## Mg3O4Zn in Pmmm, #47
PBEsol results
d_max from O to its first coordination shell: 2.138 Å

## CaGa4La in F-43m, #216
MACE-MPA-0 (machine-learned potential) results
V/N: 21.3 A^3/atom